[r²SCAN+rVV10] Ge5Si7 (P2, no. 3), neutral Ge interstitial (Ge_i), Ge-rich case, periodic cell with 48 atoms (remark: doubtful: it includes the strain energy of another functional's geometry): defect formation enthalpy ΔH_f = 4.34 eV
[SCAN] HgZn2Te3 (Imm2, no. 44) (remark: doubtful: it includes the strain energy of another functional's geometry): formation enthalpy = -0.36 eV/atom
[N12] In2AlBSb4 (P1, no. 1), neutral In vacancy defect (VIn) (site 1 of 2), 32 atoms per supercell: mean density of states in a window of roughly ±0.4 eV centred on E_F = 0.265 states/eV per atom
[r²SCAN+SOC] Sc6PtSe2 (P-62m, no. 189), (10-10) face, 6.5 Å thick layer: vacuum work function = 3.22 eV
[MS0] ordered GaTe0.5Se0.5 (C2/m, no. 12): orientationally averaged effective hole mass (harmonic average) = 0.304 m₀
[DFT (PBEsol)] CoV (P63/mmc, no. 194), (10-10) face, 8.1 Å thick layer: net magnetization = 0.31 μ_B/atom
[DFT (r2SCAN)] CaAu2Zn5 (Immm): cell volume per atom = 18.1 Å³/atom
[TASK] LaBiO3 (P21/c, no. 14), (010) face, 12.7 Å thick layer (remark: doubtful: the cells may differ in a second way, such as a distortion that only some of them made, so their differences needn't come from the stated change): ionization potential (IP) = 4.67 eV
[hybrid DFT (HSE06)] Sc2Au2Zn3 (C2/m, no. 12), (100) face, 4.4 Å thick layer: mean density of states in a window of roughly ±0.2 eV centred on E_F = 0.451 states/eV per atom
[DFT (PBEsol)] Pt4Ni3Al2 (C2/m), neutral Al-on-Ni antisite (next to 3 Al, 3 Ni and 6 Pt), 36-atom cell: mean density of states in a window of roughly ±0.4 eV centred on E_F = 0.891 states/eV per atom
[DFT (PBEsol)] LaCuPdSb2 (Cmme, no. 67), Si replacing Sb (SiSb) (4-fold site), 1 of 12 replaced: substitution energy E_sub = -0.07 eV
[WC] ordered In0.8Al0.2N (R3m, no. 160), O replacing N (ON) (site 5 of 5), 1 of 15 replaced (remark: doubtful: it includes the strain energy of another functional's geometry): substitution energy E_sub = -2.00 eV
[PBEsol+D3] ordered Mg0.5Cd0.5S0.5Se0.5 (Pmc21, no. 26), (010) face, 21.5 Å thick layer: electron affinity (EA) = 4.22 eV
[SG4] BaPdGeSi2 (I4mm, no. 107), Pb replacing Ge (PbGe), 1 of 5 replaced: mean density of states in a window of roughly ±0.4 eV centred on E_F = 0.343 states/eV per atom
[HISS] 2H delafossite CuAlO2, Tl replacing Al (TlAl), 1 of 18 replaced: calculated largest E_g near the Fermi energy = 4.083 eV, calculated energy separation between the highest filled and lowest empty states = 4.083 eV
[DFT (PBEsol)] TiNbRu2 (P4/mmm), (110) surface, 4.3 Å film: vacuum work function = 4.41 eV
[BEEF-vdW] TiW4CN4 (Amm2, no. 38): mean density of states in a window of roughly ±0.4 eV centred on E_F = 0.348 states/eV per atom
[HLE17] C3N (Cmmm, no. 65), P replacing C (PC) (site 2 of 2), 1 of 24 replaced: calculated energy separation between the highest filled and lowest empty states = 0.000 eV
[DFT (r2SCAN)] Sc5Fe (C2/m, no. 12), (110) face, 12.2 Å thick layer: average nearest-neighbor distance = 2.596 Å, slab thickness d between the centres of the outermost atoms = 11.51 Å, shortest interatomic distance d_min = 2.121 Å
[vdW-DF-cx] CoIn8 (P31m, no. 157): mean density of states in a window of roughly ±0.4 eV centred on E_F = 0.526 states/eV per atom
[HSE12] Sc2VNi9 (P4/mmm, no. 123): mean density of states in a window of roughly ±0.4 eV centred on E_F = 0.235 states/eV per atom
[DFT (r2SCAN)] In2GaP2As (I-4m2), (100) surface, 4.1 Å film: surface energy σ = 0.55 J m-2
[mTASK] Tl2TeCl2Br4 (C2/m), (110) surface, 11.9 Å film: ionization potential (IP) = 6.64 eV
[HSE12] Sr2NiO3Cl, (100) film, about 8 Å thick, with V for the outermost Ni: net magnetization = 0.21 μ_B/atom